First-principles data

When Nd4NiGa18 (space group #139) is calculated with GGA-PBE, the unit cell dimension a is 4.405 Å and the c-axis lattice parameter is 46.96 Å.

We ran GGA-PBE on La2LuAlO6 (space group #148) and found that its unit cell dimension a is 5.717 Å, its c-axis lattice parameter is 13.68 Å, its theoretical density is 7.409 g cm⁻³, its average nearest-neighbor distance is 2.058 Å, its shortest Lu–neighbor distance in the first coordination shell is 2.175 Å and its distance from Lu to its farthest first-shell neighbor is 2.175 Å.

We ran r²SCAN on SrMg3 (space group #194) ((0001) plane strained biaxially by +0.75%) and found that its unit cell dimension a is 7.304 Å, its c-axis lattice parameter is 5.267 Å, its theoretical density is 2.191 g cm⁻³, its average nearest-neighbor distance is 3.283 Å, its shortest Mg–neighbor distance in the first coordination shell is 3.195 Å and its distance from Mg to its farthest first-shell neighbor is 4.109 Å.

We ran GGA-PBEsol on Pb4C3Ge (space group #115) ((001) plane strained biaxially by +1.5%) and found that its unit cell dimension a is 3.897 Å, its c-axis lattice parameter is 11.45 Å, its theoretical density is 8.950 g cm⁻³, its average nearest-neighbor distance is 2.375 Å, its shortest Ge–neighbor distance in the first coordination shell is 2.712 Å and its distance from Ge to its farthest first-shell neighbor is 2.712 Å.

When TaWS3Se (space group #156) ((0001) plane strained biaxially by +1%) is calculated with PBE+D3(BJ), the unit cell dimension a is 3.293 Å, the c-axis lattice parameter is 12.14 Å, the theoretical density is 7.864 g cm⁻³, the average nearest-neighbor distance is 2.465 Å, the shortest Se–neighbor distance in the first coordination shell is 2.547 Å and the distance from Se to its farthest first-shell neighbor is 2.547 Å.

When a sheet of SnHgTeSe (+1.5% uniaxial strain in its plane, at right angles to a shortest lattice vector) is calculated with GGA-PBE, the unit cell dimension a is 5.883 Å, the b-axis lattice constant is 6.079 Å, the average nearest-neighbor distance is 2.893 Å, the vertical distance between the top and bottom atoms is 3.694 Å, the shortest Se–neighbor distance in the first coordination shell is 2.703 Å and the distance from Se to its farthest first-shell neighbor is 3.056 Å.

We ran GGA-PBEsol on Zn3O4 (space group #227) ((111) plane strained biaxially by +1.2%) and found that its unit cell dimension a is 8.443 Å, its theoretical density is 5.744 g cm⁻³, its average nearest-neighbor distance is 1.976 Å, its shortest Zn–neighbor distance in the first coordination shell is 1.944 Å, its distance from Zn to its farthest first-shell neighbor is 2.043 Å and its out-of-plane strain normal to (111) is -1.125 %.

When InAlNSb (space group #160) is calculated with GGA-PBEsol, the unit cell dimension a is 3.869 Å, the c-axis lattice parameter is 19.77 Å, the theoretical density is 5.394 g cm⁻³ and the average nearest-neighbor distance is 2.155 Å.